Simulation summary

* Si1 Ti1(010) surface (Pnma, No. 62), FeB-type structure, axes b < c < a, 18.2 Å slab, relaxed in the 1×1 cell, cut between atomic planes 1.82 Å apart, with Ti and Si outermost on both sides, for the Si atom 1.94 Å below the outermost atom: r2SCAN outward displacement from the bulk site -0.03 Å, lateral displacement from the bulk site 0.02 Å, Bader charge -1.32 e, shortest Si-Si distance 2.365 Å
* zinc blende AlN co-doped with 4.17% Ga and 4.17% Lu on the cation sites, cell and ions relaxed to zero stress, single Al44Ga2Lu2N48 SQS cell: LDA (remark: not checked against measurements) lattice constant a 4.376 Å
* wurtzite AlN (P6_3mc, No. 186), silicon incorporated on the aluminum sublattice complexed with a nitrogen-site vacancy (Si_Al–V_N), charge -1, spin 1/2, about Cs symmetry, nucleus: Al with 3 N at 1.93 to 1.95 Å, 2.71 Å from the atom with the most spin, mean of 2 alike: DD-PBE0 on HSE06 geometries net spin on the atom (in its Voronoi cell) 0.172 electrons
* aqueous cleavage of the Si-O bond of Si(OH)3-OGe(OH)3 (a cluster model of SiGe's oxide) by HF with H3PO4, 3 extra explicit H2O, [preassociated etchant] = 1 M, associative mechanism: ωB97M-V/SMD//B3LYP-D4 (remark: this method missed its lab check) electronic energy of the product complex relative to the separated reactants -82.3 kJ/mol
* freestanding (-111)-oriented monoclinic Hf0.5Zr0.5O2 (P21/c) thin film with a thickness of 6 cation layers, Hf and Zr in alternate planes, with 2 H2O taken up on each face, doped with 2 Y for Hf and 1 O vacancy per 44 Å² cell, dopants in the second cation layer at the face with the higher vacuum level before doping: r²SCAN+rVV10 (remark: this method missed its lab check) segregation energy from the film's middle (negative if favorable) -0.193 eV per Y
* F adatoms on Al-terminated D023-ZrAl3(110), 1.47 nm² surface supercell: rev-vdW-DF2 (remark: not checked against measurements; the surface itself rearranges; may be far too high, as forms that rebuild the surface were set aside) mean formation energy per adsorbate (14.3 per nm², against F2(g)) -4.49 eV, mean formation energy per adsorbate (16.3 per nm², against F2(g)) -4.45 eV
* COH adsorbed on Ir(100): rev-vdW-DF2 net Bader charge on the adsorbate -0.31 e, work function change on adsorption (one adsorbate per 1.19 nm²) -0.26 eV, highest harmonic wavenumber of the adsorbate 3559 cm-1
* gaseous CoCp(chd), name: (1,3-cyclohexadiene)(cyclopentadienyl)cobalt: binary-encounter-Bethe (BEB) theory on G0W0 levels//ωB97X-D3(BJ) (remark: not checked against measurements) total electron-impact ionization cross section at 8 eV 0.182 Å², total electron-impact ionization cross section at 10 eV 1.22 Å², total electron-impact ionization cross section at 12 eV 2.65 Å², total electron-impact ionization cross section at 15 eV 5.97 Å², total electron-impact ionization cross section at 20 eV 12.4 Å², total electron-impact ionization cross section at 30 eV 22.1 Å²
* monoclinic ZrO2, germanium incorporated on the zirconium sublattice complexed with scandium incorporated on the zirconium sublattice (Ge_Zr–Sc_Zr), 0 charge state, S = 1/2, symmetry close to C1: HSE06 (remark: a lower, rearranged state exists) net spin on all the Ge atoms -0.01 electrons, net spin on all the O atoms 1.03 electrons, net spin on all the Sc atoms 0.00 electrons, net spin on all the Zr atoms -0.03 electrons
* hydroxylated bixbyite Y2O3(111), with 3.1 bridging OH per nm², reaction O-H* + AlMe3 → O-AlMe2* + CH4 (first ligand exchange), 1.94 nm² cell: r²SCAN+rVV10 length of the new Al-O bond in the product 1.88 Å
* decomposition of surface-bound SiH2I2 to surface-bound SiH2I and I on Si-terminated NbSi2(10-12) bearing an I precoverage of 5.2 per nm², 1.53 nm² surface supercell: r²SCAN+rVV10//rev-vdW-DF2 (remark: the same calculation in rev-vdW-DF2 missed its lab check on clean surfaces' barriers; a lower path, on which other bonds change too, may exist) energy of the transition state relative to the gas-phase reactant 0.52 eV
* Ga atom occupying an Ti site in amorphous Ti35Al15N50, averaged over sites: r2SCAN (remark: not checked against measurements; a learned potential made the glass; some hops don't start from their lowest state; only 1 site gave a value; sites were chosen for an easy hop of the host's atom) binding energy to a neighbouring Ti vacancy (positive if they attract) 0.14 eV, activation energy of the vacancy hop relative to Ti's own (barrier difference less binding) -0.50 eV